Cr4 La1 Se8 (space group R$\bar{3}$m, rhombohedral) | DFT (PBEsol) | near-Fermi-level density of states (DOS, window half-width ≈ 0.4 eV) 0.412 states/eV per atom | spin polarization P close to the Fermi level 86.36 % | largest on-site spin moment 2.796 Bohr magnetons
Ir3 La1 Pt2 (space group P6/mmm, hexagonal), gold on the platinum site, on 1 of 12 sublattice sites | TASK | near-Fermi-level density of states (DOS, window half-width ≈ 0.4 eV) 0.700 states/eV per atom
C1 Hf1 N2 Nb3 (space group C2, monoclinic), vanadium on the niobium site (site 3 of 3), on 1 of 15 sublattice sites | DFT (PBEsol) | near-Fermi-level density of states (DOS, window half-width ≈ 0.4 eV) 0.415 states/eV per atom
elemental silver (Ag), tungsten substitutional, on 1 of 27 sublattice sites | DFT (PBEsol) (remark: doubtful) | near-Fermi-level density of states (DOS, window half-width ≈ 0.4 eV) 0.470 states/eV per atom
MnIr5Sn6 (space group P-62m), close pair | DFT (r2SCAN) | near-Fermi-level density of states (DOS, window half-width ≈ 0.4 eV) 0.454 states/eV per atom | spin polarization P close to the Fermi level -10.38 % | net spin magnetization integrated over the cell 7.535 Bohr magnetons | largest on-site spin moment 4.001 Bohr magnetons | energy of the pair relative to the two isolated defects 0.281 eV
Al5 Co2 Ir2 Pt1 (space group C2/m, monoclinic), neutral platinum antisite on the iridium site, supercell of 30 atoms | DFT (r2SCAN) | near-Fermi-level density of states (DOS, window half-width ≈ 0.4 eV) 0.346 states/eV per atom
Fe1 O4 Ti1 (space group I$\bar{4}$m2, tetragonal), ruthenium on the iron site, on 1 of 5 sublattice sites | DFT (PBEsol) (remark: doubtful) | near-Fermi-level density of states (DOS, window half-width ≈ 0.4 eV) 0.453 states/eV per atom | spin polarization P close to the Fermi level -51.32 % | net spin magnetization integrated over the cell 11.93 Bohr magnetons | largest on-site spin moment 2.707 Bohr magnetons
Al2 La6 N1 O1 (space group Fm$\bar{3}$m, cubic), zinc on the aluminum site, on 1 of 8 sublattice sites | DFT (r2SCAN) | near-Fermi-level density of states (DOS, window half-width ≈ 0.4 eV) 0.559 states/eV per atom
Al1 Au2 La1 Zn1 (space group F222, orthorhombic) | DFT (PBEsol) | near-Fermi-level density of states (DOS, window half-width ≈ 0.4 eV) 0.626 states/eV per atom | Voigt–Reuss–Hill shear modulus 12.89 GPa | aggregate Young's modulus Y (VRH) 37.11 GPa | VRH Poisson's ratio 0.439 | polycrystalline P-wave velocity 3.422 km s⁻¹ | speed of sound (shear waves, polycrystal) 1.128 km s⁻¹
Co2 Ni7 Sc3 (space group C2/m, monoclinic), neutral cobalt antisite on the nickel site (6-fold site), supercell of 36 atoms | DFT (PBEsol) | near-Fermi-level density of states (DOS, window half-width ≈ 0.4 eV) 1.079 states/eV per atom | spin polarization P close to the Fermi level -33.48 % | net spin magnetization integrated over the cell 11.33 Bohr magnetons | largest on-site spin moment 1.318 Bohr magnetons
Ge1 Ir2 La1 Sn1 (space group P4/nmm, tetragonal), aluminum on the germanium site, on 1 of 8 sublattice sites | DFT (r2SCAN) | near-Fermi-level density of states (DOS, window half-width ≈ 0.4 eV) 0.553 states/eV per atom
ordered Sn$_{0.3}$Ge$_{0.3}$Si$_{0.4}$ (space group Cm, monoclinic), neutral vacancy on the germanium sublattice (next to 1 Ge, 1 Si and 2 Sn), supercell of 30 atoms | DFT (PBEsol) | near-Fermi-level density of states (DOS, window half-width ≈ 0.4 eV) 0.233 states/eV per atom